Simulation summary

Crystal & Space group & Case & Theory & Remark & Result \\
\hline
non-crystalline Ga2O3 & - & O atom (bonded to 3 Ga; 3.49 Å from the defect) at interstitial H (charge -1; as H on metal; nearest metals Ga at 1.5 Å, Ga at 2.6 Å, Ga at 3.4 Å, Ga at 3.4 Å and Ga at 3.5 Å) & HSE06 on r2SCAN geometries & such values missed their lab check; a learned potential made the glass; usually not the lowest form at this charge & C_Q (e²qQ/h) of ¹⁷O 5.67 MHz \\
transition state for gas-phase ligand exchange between WBr5 and BCl3 to give WBr4Cl and BBrCl2 & - & doublet spin state, step 2 of the 2-step pathway & ωB97X-D3(BJ) & - & B–Br distance (bond formed in the reaction) 1.98 Å; B-Br MBO (bond formed on reaction) 1.04 \\
periclase (MgO) & - & Pt dopant on a Mg site, charge +1, spin 1/2, about D4h symmetry, nucleus: Mg with 6 O at 2.07 to 2.18 Å, 4.24 Å from the atom with the most spin, mean of 4 alike & DD-PBE0 on HSE06 geometries & the isotropic part lacks core polarization & ²⁵Mg isotropic hyperfine coupling constant -0.48 MHz; ²⁵Mg axial hyperfine parameter b (A∥ = a + 2b) -0.09 MHz \\
am-InGaZnO4 with a surface OH concentration of 6.9 per nm² & - & Al atom (in AlCl; bonded to Cl, and to 3 O of the surface) of the adsorbed product of the step O-H* + O-AlMeCl* → (O)2AlCl* + CH4 (earlier: AlMe2Cl monomer binds at O-H and loses Me as CH4), θ = 0.86 nm⁻² & HSE06 ΔSCF on r2SCAN+rVV10 geometries & its lab check passed, but had no case like this; one small patch, and a learned potential made the glass; the surface is metastable, as it has a lower form; its calibration, in a metal, may not carry over; the product may have lower forms & Al 2p3/2 core ionization energy (relative to the vacuum level of the surface with no adsorbate, calibrated using one experimental peak) 78.34 eV \\
an O vacancy with added H near the interface of Al2O3 on Al0.25Ga0.75N(0001) & - & 0.8 Å into the amorphous Al2O3 from interface 1, the Ga face, (0001), of Al0.25Ga0.75N against Al2O3 & HISS & one site in one model; a nearby site is lower; a lower state of another sort isn't counted; a lower structure may be missing; the passivant doesn't stay bonded at the defect; not checked against measurements & H binding energy at fixed charge state q = +2 (free-atom reference, positive = bound) 1.67 eV; energy gain upon attaching an isolated hydrogen atom with the electron chemical potential at the VBM of Al0.25Ga0.75N 4.34 eV \\
amorphous Al2O3 on amorphous InGa3Zn2O8 & - & O atom (bonded to 2 Al at 1.76 to 1.78 Å and 1 Ga at 1.85 Å; 2.0 Å from the defect's centre; 0.5 Å into the amorphous Al2O3 from the interface) at an O vacancy (charge +2; 1.9 Å into the amorphous Al2O3 from the interface) in a stack & HSE06 ΔSCF & atoms' shifts narrowly missed their lab check; one small model of the interface & ΔBE (O 1s, same atom, with defect minus without) 1.02 eV \\
isolated-molecule dissociation TiCl3(hmds) → TiCl3 + hmds & - & hmds: bis(trimethylsilyl)amido & r2SCAN-D4//ωB97X-D3(BJ) & not checked against measurements & bond dissociation energy at 0 K 3.78 eV \\
γ-InSe & R3m & interstitial Mn & r2SCAN+rVV10 with HSE06 band edges & a lower state may be missing & most positive thermodynamically stable charge state 2 e; lowest thermodynamically stable charge state 0.00 e \\
AlAs:Se (F-43m, [Se] = 1.4×10²¹ cm⁻³, 6.25% of the As sublattice) & - & periodic neutral impurities, r2SCAN lattice of the undoped host, spin-orbit coupling neglected & HSE06 on r2SCAN geometries & not checked against measurements & energy shift on doping of the lowest component of the split conduction band minimum -0.263 eV; spectral weight of the lowest sublevel of the split CBM 32 %; doping-induced shift of the second-lowest level of the split conduction band edge -0.032 eV; spectral weight of the second-lowest level of the split conduction band edge 67 % \\
Si2CN4 & Aea2, no. 41 & Cu dopant on a Si site & DFT-HSE06 & - & shortest Cu–N separation, defect charge +2 1.91 Å; displacement of Cu from the lattice site in charge state +2 1.53 Å; shortest Cu–C separation, defect charge +1 1.82 Å; displacement of Cu from the lattice site in charge state +1 1.55 Å; shortest Cu–N separation, defect charge -1 1.87 Å; displacement of Cu from the lattice site in charge state -1 0.25 Å \\
an extra H atom in amorphous W4N & - & mean over cells & r2SCAN on a learned potential's geometries & a learned potential made the glass; too high, as those sites weren't relaxed in DFT & median relative site energy vs. the most stable site, other sites only 0.74 eV \\
TiF3 adsorbate on the Si/Ti-terminated Ti5Si3(0001) facet & - & - & r2SCAN+rVV10//rev-vdW-DF2 & the same calculation in rev-vdW-DF2 missed its lab check; run without spin, with rev-vdW-DF2's change with spin added; the program warned about an electronic state & E_ad (negative = bound) -3.78 eV; formation energy E_f with respect to solid titanium and gaseous HF and H2 -7.26 eV \\
Al8SbAs7 & F-43m, no. 216 & Bi dopant on an Al site, ordered alloy, 16e Wyckoff site, 4-fold As coordination, average bond length 2.48 Å & DD-RSH-CAM & - & shortest Bi–As separation, defect charge +2 2.69 Å; displacement of Bi from the lattice site in charge state +2 0.06 Å; shortest Bi–As separation, defect charge +1 2.75 Å; displacement of Bi from the lattice site in charge state +1 0.01 Å; shortest Bi–As separation, defect charge 0 2.78 Å; displacement of Bi from the lattice site in charge state 0 0.14 Å \\
monoclinic HfO2 & - & vacant O site adjacent to a Nb dopant on a Hf site, charge 0, spin 1/2, on the O site with 4 Hf at a mean 2.20 Å, about C1 symmetry, nucleus: Hf with 6 O at 2.06 to 2.19 Å, 3.35 Å from the atom with the most spin & DD-PBE0 on HSE06 geometries & hardly checked against measurements for such a metal; the isotropic part lacks core polarization & A_iso(¹⁷⁷Hf) -21.1 MHz; ¹⁷⁷Hf anisotropic hyperfine parameter b (A∥ = a + 2b) -1.47 MHz \\
rutile TiO2 & P4_2/mnm, no. 136 & Cu dopant on a Ti site, spin-polarized, total moment 5 μB at charge state +2 and 4 μB at charge state +1, not the lowest-energy structure but a metastable one at charge state +1 & HISS & the same atoms are lower as another defect; depends on the cell's size; from an extrapolated curve; such barriers missed their lab check, and real ones can be far lower & classical electron-capture energy barrier from the crossing of the configuration-coordinate curves, initial charge +2 1.49 eV; activation barrier for capture of an electron at charge +2, Marcus model 0.75 eV \\
rhombohedral LaAlO3 & R-3c, no. 167 & Ta interstitial & DD-RSH-CAM & this charge state isn't settled & shortest Ta–O separation, defect charge +2 1.92 Å; shortest Ta–O separation, defect charge +1 2.03 Å; shortest Ta–O separation, defect charge 0 2.03 Å; shortest Ta–O separation, defect charge -1 2.12 Å \\